Relaxed structures from a DFT study of Sn on Si's site at the C core of the 90° Shockley partial in SiC (F-43m)

They can include metastable forms and reference structures, such as a clean host or a free molecule. Learned potentials proposed many of the starting structures, and made any amorphous part.

The defect in the dipole's cell (C288Si287Sn, charge +2), relaxed in r2SCAN:
576
Lattice="15.0888 -15.1411 0.0158 16.9147 15.1411 -0.0209 0 0 12.3218" pbc="T T T"
C 12.063 -10.417 0.01
Si 13.841 -9.778 0.009
C 8.444 -7.884 0.015
C 13.827 -7.883 0.006
Si 15.611 -7.255 0.005
C 15.646 -5.364 0.004
C 20.93 -5.382 0.005
Si 22.704 -4.787 0.021
Si 6.602 -4.702 0.012
Si 17.434 -4.735 0.002
C 22.757 -2.903 0.023
C 27.856 -2.924 0.009
C 6.53 -2.804 0.006
C 12.187 -2.825 0.002
Si 2.882 -2.201 0.009
Si 14.028 -2.205 0.003
C 2.638 -0.31 0.022
C 14.274 -0.318 0.004
Si 6.045 0.375 0.026
C 16.257 2.209 0.002
C 27.313 2.151 0.024
Si 18.057 2.842 0.001
Si 29.069 2.828 0.002
Si 12.821 2.901 -0.002
C 18.148 4.733 0
C 23.551 4.679 0.023
C 12.863 4.761 0.004
Si 25.355 5.325 0.002
Si 14.63 5.378 0.001
Si 19.948 5.354 0.003
C 9.343 7.241 -0.003
C 14.637 7.252 0.004
C 19.966 7.255 0.002
Si 11.108 7.851 0.018
Si 16.403 7.886 -0.002
Si 21.752 7.899 0.013
C 11.087 9.711 0.046
C 16.368 9.773 -0.006
C 21.731 9.8 0
Si 12.834 10.35 0.005
Si 18.132 10.406 -0.008
C 18.04 12.299 -0.017
Si 14.48 12.902 -0.017
Si 10.93 0.504 0.109
Si 23.56 2.745 0.112
Si 24.531 -2.338 0.178
C 25.069 -0.523 0.626
Si 8.784 0.516 1.198
C 26.604 -0.505 1.322
C 14.746 -10.406 1.548
C 20.034 -10.366 1.531
Si 16.509 -9.768 1.546
C 11.132 -7.89 1.546
C 16.495 -7.884 1.545
C 21.779 -7.882 1.539
Si 12.932 -7.258 1.547
Si 23.549 -7.292 1.55
Si 18.264 -7.249 1.543
C 12.966 -5.355 1.547
C 18.294 -5.37 1.542
C 7.551 -5.302 1.547
Si 20.069 -4.753 1.544
Si 9.366 -4.675 1.512
Si 14.773 -4.734 1.545
C 20.15 -2.87 1.538
C 14.875 -2.839 1.546
C 9.405 -2.736 1.458
Si 11.323 -2.167 1.527
Si 16.695 -2.208 1.537
C 22.171 -0.384 1.484
C 16.927 -0.321 1.523
Si 18.757 0.31 1.495
Si 30.187 0.31 1.511
C 3.267 2.23 1.532
C 13.632 2.22 1.54
C 18.951 2.198 1.526
C 8.445 2.318 1.472
Si 20.791 2.802 1.531
Si 4.982 2.913 1.514
Si 15.416 2.853 1.541
Si 10.2 2.952 1.53
C 15.49 4.736 1.541
C 20.844 4.708 1.54
C 26.248 4.66 1.537
C 10.218 4.793 1.539
Si 6.697 5.408 1.51
Si 11.991 5.382 1.544
Si 17.273 5.369 1.54
C 17.29 7.259 1.54
C 22.667 7.251 1.548
Si 13.751 7.871 1.546
Si 19.071 7.889 1.54
C 13.72 9.745 1.548
C 19.044 9.787 1.535
Si 15.468 10.392 1.535
Si 20.82 10.429 1.536
C 15.381 12.278 1.524
Si 17.118 12.926 1.522
C 16.908 14.819 1.516
C 13.075 -12.938 1.551
Si 14.827 -12.294 1.552
Si 11.135 -9.809 1.551
Si 7.545 -7.24 1.558
C 23.546 -5.448 1.558
Si 25.299 -4.846 1.626
C 3.829 -2.812 1.555
Si 21.926 -2.274 1.552
Si 26.975 -2.34 1.558
Si 5.611 -2.157 1.566
C 5.339 -0.264 1.608
C 11.712 -0.298 1.585
Si 3.473 0.349 1.559
Si 13.487 0.338 1.553
Si 26.282 2.719 1.556
Si 22.653 5.324 1.565
C 11.991 7.24 1.555
C 25.273 -3.008 1.719
C 24.389 2.096 1.685
Si 23.924 0.221 1.875
C 9.084 -0.281 2.929
Si 8.59 -2.123 3.032
C 29.293 -0.34 3.01
Si 21.34 0.265 3.015
Si 27.413 0.258 2.962
Si 7.58 2.959 3.021
C 7.581 4.802 3.046
C 15.728 -12.927 3.089
Si 17.469 -12.28 3.091
C 12.057 -10.425 3.088
C 17.4 -10.401 3.086
Si 13.838 -9.784 3.086
Si 19.15 -9.755 3.081
C 8.443 -7.889 3.095
C 13.826 -7.888 3.085
C 19.135 -7.888 3.082
Si 15.61 -7.257 3.084
Si 20.897 -7.271 3.08
Si 10.238 -7.24 3.084
C 15.646 -5.367 3.083
C 20.906 -5.418 3.084
C 10.257 -5.307 3.072
Si 22.673 -4.848 3.09
Si 6.653 -4.652 3.092
Si 12.081 -4.712 3.086
Si 17.433 -4.737 3.082
C 22.678 -3.024 3.087
C 27.859 -2.91 3.103
C 12.158 -2.807 3.093
C 17.533 -2.849 3.079
C 6.649 -2.674 3.09
Si 2.872 -2.201 3.087
Si 14.02 -2.199 3.087
Si 19.326 -2.226 3.075
C 2.639 -0.308 3.087
C 14.276 -0.312 3.102
C 19.541 -0.337 3.054
Si 0.829 0.326 3.071
Si 16.098 0.324 3.079
Si 10.863 0.358 3.101
C 11.008 2.239 3.063
C 16.273 2.21 3.075
C 21.654 2.154 3.095
C 27.258 2.157 3.065
C 5.829 2.345 3.066
Si 18.081 2.84 3.07
Si 29.044 2.816 3.06
Si 12.786 2.861 3.076
C 12.844 4.735 3.083
C 18.155 4.734 3.076
C 23.546 4.678 3.126
Si 25.354 5.32 3.085
Si 9.345 5.404 3.074
Si 14.619 5.365 3.081
Si 19.955 5.356 3.08
C 14.63 7.243 3.084
C 9.341 7.251 3.082
C 19.976 7.263 3.078
Si 11.112 7.844 3.101
Si 16.398 7.882 3.079
Si 21.771 7.9 3.083
C 11.098 9.691 3.128
C 16.364 9.769 3.076
C 21.764 9.828 3.074
Si 12.834 10.353 3.094
Si 18.127 10.404 3.072
C 18.034 12.295 3.064
Si 14.474 12.912 3.055
Si 5.992 0.506 3.185
Si 23.535 2.751 3.192
Si 24.362 -2.358 3.266
C 23.846 -0.525 3.729
Si 8.127 0.522 4.283
C 22.303 -0.507 4.401
C 26.744 -0.388 4.543
C 13.054 -12.941 4.62
Si 14.816 -12.299 4.625
C 14.74 -10.41 4.627
C 20.034 -10.364 4.629
Si 11.153 -9.786 4.628
Si 16.506 -9.772 4.626
C 11.142 -7.876 4.623
C 16.492 -7.888 4.625
C 21.781 -7.88 4.621
Si 12.937 -7.253 4.624
Si 18.261 -7.254 4.622
Si 23.55 -7.283 4.637
Si 7.544 -7.241 4.635
C 12.971 -5.353 4.621
C 18.289 -5.377 4.623
C 23.548 -5.433 4.643
C 7.55 -5.305 4.632
Si 20.063 -4.768 4.622
Si 9.364 -4.676 4.625
Si 14.775 -4.734 4.623
C 20.136 -2.895 4.619
C 3.816 -2.826 4.62
C 14.879 -2.842 4.622
C 9.4 -2.738 4.625
Si 21.909 -2.333 4.609
Si 26.966 -2.279 4.63
Si 5.587 -2.161 4.625
Si 11.293 -2.167 4.65
Si 16.695 -2.208 4.619
C 16.923 -0.321 4.617
Si 3.427 0.348 4.637
Si 13.439 0.342 4.642
Si 18.735 0.314 4.599
Si 30.161 0.307 4.569
C 3.263 2.231 4.619
C 13.624 2.22 4.618
C 18.937 2.203 4.614
C 8.435 2.321 4.558
Si 15.415 2.849 4.612
Si 20.77 2.817 4.618
Si 26.348 2.8 4.632
Si 4.981 2.917 4.622
Si 10.194 2.914 4.597
C 15.489 4.734 4.619
C 20.837 4.718 4.624
C 26.283 4.706 4.62
C 10.215 4.769 4.61
Si 22.646 5.337 4.646
Si 6.7 5.407 4.597
Si 11.986 5.374 4.625
Si 17.273 5.366 4.616
C 11.99 7.233 4.638
C 17.289 7.256 4.617
C 22.663 7.258 4.627
Si 13.751 7.866 4.626
Si 19.07 7.885 4.617
C 13.722 9.738 4.627
C 19.041 9.782 4.611
Si 15.467 10.394 4.615
Si 20.817 10.421 4.61
C 15.378 12.284 4.602
Si 17.117 12.928 4.6
C 16.901 14.822 4.582
Si 25.307 -4.835 4.68
C 25.287 -2.988 4.733
C 5.204 -0.286 4.674
C 11.569 -0.276 4.689
C 24.563 2.136 4.721
Si 24.995 0.248 4.944
C 7.827 -0.289 5.998
Si 21.509 0.255 6.045
Si 8.326 -2.155 6.105
C 19.624 -0.341 6.1
C 29.372 -0.344 6.124
Si 16.082 0.322 6.149
Si 27.576 0.258 6.078
C 21.683 2.154 6.137
C 5.875 2.258 6.147
Si 18.058 2.842 6.144
Si 29.057 2.827 6.148
Si 7.584 2.945 6.109
C 7.58 4.791 6.131
Si 9.346 5.392 6.149
C 18.04 12.299 6.144
Si 14.477 12.904 6.142
C 15.718 -12.927 6.168
Si 17.461 -12.279 6.171
C 12.06 -10.417 6.17
C 17.399 -10.397 6.167
Si 13.84 -9.779 6.169
Si 19.149 -9.739 6.162
C 8.444 -7.883 6.176
C 13.827 -7.884 6.166
C 19.14 -7.871 6.163
Si 15.61 -7.255 6.166
Si 20.909 -7.253 6.162
Si 10.243 -7.247 6.165
C 15.645 -5.365 6.165
C 20.93 -5.384 6.165
C 10.272 -5.33 6.153
Si 22.704 -4.79 6.181
Si 6.602 -4.702 6.169
Si 12.09 -4.723 6.162
Si 17.434 -4.736 6.163
C 22.758 -2.907 6.181
C 27.853 -2.922 6.167
C 6.53 -2.804 6.165
C 12.187 -2.825 6.162
C 17.535 -2.847 6.16
Si 2.882 -2.201 6.169
Si 14.028 -2.205 6.162
Si 19.336 -2.224 6.151
C 2.637 -0.31 6.183
C 14.274 -0.318 6.163
Si 0.816 0.325 6.158
Si 6.045 0.374 6.187
C 16.257 2.209 6.151
C 27.292 2.154 6.154
C 11.057 2.34 6.153
Si 23.554 2.745 6.197
Si 12.821 2.901 6.158
C 18.148 4.733 6.157
C 23.549 4.681 6.187
C 12.863 4.761 6.165
Si 25.354 5.326 6.164
Si 14.63 5.378 6.161
Si 19.947 5.355 6.161
C 9.342 7.241 6.158
C 14.637 7.252 6.166
C 19.966 7.255 6.159
Si 11.108 7.851 6.18
Si 16.403 7.886 6.159
Si 21.752 7.898 6.158
C 11.086 9.71 6.208
C 16.368 9.773 6.156
C 21.731 9.799 6.151
Si 12.833 10.351 6.165
Si 18.131 10.406 6.152
Si 24.534 -2.346 6.323
Si 10.93 0.504 6.27
C 25.07 -0.539 6.742
Si 8.784 0.517 7.358
C 26.599 -0.504 7.472
C 9.406 -2.733 7.619
C 22.172 -0.387 7.647
C 8.446 2.319 7.633
C 13.062 -12.938 7.706
Si 14.819 -12.295 7.71
C 14.743 -10.407 7.708
C 20.034 -10.367 7.692
Si 11.134 -9.808 7.711
Si 16.507 -9.769 7.707
C 11.134 -7.887 7.708
C 16.494 -7.885 7.705
C 21.779 -7.882 7.7
Si 12.932 -7.258 7.708
Si 18.263 -7.25 7.704
Si 23.549 -7.292 7.711
Si 7.548 -7.227 7.716
C 12.967 -5.354 7.708
C 18.294 -5.371 7.703
C 23.546 -5.448 7.719
C 7.552 -5.293 7.706
Si 20.07 -4.755 7.705
Si 9.369 -4.669 7.672
Si 14.772 -4.734 7.706
C 20.15 -2.873 7.698
C 3.83 -2.813 7.714
C 14.873 -2.84 7.707
Si 21.929 -2.279 7.711
Si 26.972 -2.337 7.714
Si 5.611 -2.156 7.726
Si 11.324 -2.165 7.687
Si 16.691 -2.21 7.698
C 11.713 -0.297 7.745
C 16.918 -0.323 7.682
Si 3.473 0.349 7.72
Si 13.488 0.338 7.713
Si 18.743 0.305 7.653
Si 30.18 0.31 7.67
C 24.467 2.031 7.683
C 3.266 2.23 7.693
C 13.633 2.22 7.699
C 18.917 2.196 7.673
Si 26.292 2.712 7.692
Si 20.74 2.799 7.672
Si 4.981 2.913 7.675
Si 15.418 2.852 7.697
Si 10.201 2.952 7.691
C 15.491 4.735 7.701
C 20.843 4.71 7.699
C 26.247 4.663 7.699
C 10.218 4.793 7.7
Si 6.697 5.408 7.671
Si 11.991 5.383 7.705
Si 17.274 5.368 7.699
Si 22.646 5.37 7.709
C 11.991 7.24 7.717
C 17.292 7.258 7.7
C 22.66 7.283 7.694
Si 13.751 7.872 7.707
Si 19.072 7.889 7.699
C 13.719 9.746 7.709
C 19.045 9.787 7.695
Si 15.468 10.393 7.696
Si 20.822 10.429 7.693
C 15.379 12.279 7.684
Si 17.117 12.927 7.682
C 16.904 14.819 7.675
Si 25.297 -4.843 7.787
C 5.339 -0.264 7.768
C 25.27 -3.004 7.877
Si 23.94 0.2 7.994
C 9.084 -0.279 9.091
Si 27.405 0.256 9.126
C 15.723 -12.927 9.248
C 12.055 -10.426 9.249
C 17.399 -10.401 9.247
Si 13.837 -9.784 9.247
Si 19.15 -9.755 9.242
C 13.826 -7.889 9.246
C 19.135 -7.888 9.243
Si 15.609 -7.258 9.245
Si 20.898 -7.271 9.241
Si 10.246 -7.223 9.244
C 15.645 -5.369 9.244
C 20.907 -5.416 9.245
C 10.263 -5.296 9.233
Si 12.084 -4.707 9.247
Si 17.431 -4.74 9.243
C 22.682 -3.019 9.249
C 17.526 -2.856 9.239
Si 2.873 -2.203 9.248
Si 14.019 -2.198 9.248
Si 19.316 -2.236 9.235
Si 8.591 -2.121 9.193
C 19.515 -0.358 9.212
C 2.639 -0.309 9.247
C 29.289 -0.34 9.171
Si 21.299 0.235 9.17
Si 0.827 0.325 9.231
Si 16.093 0.323 9.24
C 21.452 2.1 9.246
C 11.01 2.24 9.224
C 16.266 2.208 9.236
C 27.249 2.155 9.227
C 5.829 2.345 9.227
Si 18.068 2.839 9.231
Si 29.039 2.814 9.221
Si 12.789 2.861 9.237
Si 7.58 2.959 9.182
C 12.845 4.734 9.244
C 18.154 4.733 9.237
C 7.581 4.802 9.207
Si 9.345 5.405 9.235
Si 14.62 5.364 9.241
Si 19.954 5.357 9.239
Si 25.37 5.367 9.243
C 14.631 7.243 9.245
C 9.341 7.252 9.243
C 19.978 7.265 9.239
Si 16.399 7.881 9.24
Si 21.769 7.912 9.244
C 16.365 9.769 9.236
C 21.764 9.836 9.235
Si 18.128 10.404 9.233
C 18.034 12.295 9.224
Si 14.472 12.912 9.216
Si 17.466 -12.28 9.251
C 8.459 -7.856 9.255
Si 22.674 -4.845 9.252
Si 6.654 -4.646 9.253
C 27.857 -2.909 9.263
C 12.16 -2.804 9.254
C 6.65 -2.671 9.251
C 14.273 -0.312 9.263
Si 10.864 0.359 9.262
Si 5.991 0.506 9.345
C 23.549 4.878 9.279
Si 11.112 7.847 9.263
C 11.096 9.695 9.291
Si 12.833 10.354 9.254
Si 24.365 -2.349 9.428
Sn 23.506 2.749 9.4
C 23.855 -0.504 9.894
Si 8.128 0.522 10.445
C 22.303 -0.499 10.556
C 26.753 -0.395 10.718
Si 30.16 0.307 10.73
C 8.436 2.321 10.719
C 16.901 14.822 10.742
C 13.05 -12.942 10.783
Si 14.815 -12.299 10.786
C 14.74 -10.41 10.788
C 20.034 -10.364 10.79
Si 11.155 -9.785 10.789
Si 16.505 -9.772 10.787
C 11.144 -7.874 10.784
C 16.492 -7.888 10.786
C 21.781 -7.879 10.783
Si 12.938 -7.252 10.786
Si 18.261 -7.254 10.783
Si 23.55 -7.281 10.798
Si 7.546 -7.228 10.799
C 12.971 -5.353 10.782
C 18.289 -5.377 10.784
C 23.549 -5.43 10.805
C 7.552 -5.297 10.794
Si 20.064 -4.767 10.783
Si 25.306 -4.828 10.844
Si 9.367 -4.671 10.786
Si 14.775 -4.734 10.784
C 20.137 -2.894 10.779
C 3.817 -2.826 10.783
C 14.877 -2.843 10.783
C 9.402 -2.735 10.787
Si 21.911 -2.329 10.77
Si 26.972 -2.282 10.796
Si 5.588 -2.161 10.787
Si 11.294 -2.165 10.811
Si 16.692 -2.21 10.78
C 5.205 -0.286 10.835
C 16.916 -0.323 10.779
Si 3.426 0.348 10.797
Si 13.44 0.342 10.804
Si 18.724 0.309 10.762
C 3.262 2.231 10.779
C 13.625 2.22 10.781
C 18.903 2.201 10.789
Si 15.416 2.848 10.778
Si 20.717 2.812 10.794
Si 26.385 2.795 10.829
Si 4.981 2.917 10.783
Si 10.195 2.914 10.758
C 15.49 4.733 10.781
C 20.837 4.719 10.784
C 26.282 4.706 10.78
C 10.215 4.769 10.771
Si 6.7 5.408 10.758
Si 11.986 5.374 10.786
Si 17.274 5.364 10.779
Si 22.639 5.385 10.819
C 11.99 7.233 10.798
C 17.291 7.255 10.779
C 22.657 7.291 10.803
Si 13.752 7.866 10.786
Si 19.072 7.885 10.779
C 13.722 9.738 10.788
C 19.042 9.781 10.773
Si 15.467 10.393 10.775
Si 20.818 10.421 10.775
C 15.378 12.283 10.762
Si 17.117 12.928 10.761
C 25.285 -2.977 10.902
C 11.57 -0.275 10.851
C 24.669 2.08 11.074
Si 25.016 0.22 11.151
C 7.827 -0.289 12.16
Si 21.511 0.258 12.204
C 15.719 -12.927 12.329
Si 17.462 -12.279 12.331
C 17.4 -10.397 12.328
Si 19.149 -9.739 12.324
C 19.141 -7.87 12.324
Si 20.909 -7.252 12.323
Si 10.243 -7.248 12.325
C 10.272 -5.331 12.314
Si 12.09 -4.723 12.324
C 17.536 -2.846 12.32
Si 8.326 -2.156 12.267
Si 19.337 -2.223 12.311
C 19.625 -0.34 12.259
C 29.379 -0.346 12.289
Si 0.817 0.325 12.318
Si 16.083 0.322 12.315
Si 27.587 0.255 12.251
C 21.687 2.156 12.292
C 5.875 2.258 12.308
C 11.057 2.34 12.315
Si 7.584 2.945 12.27
C 7.58 4.791 12.292
Si 9.346 5.393 12.31
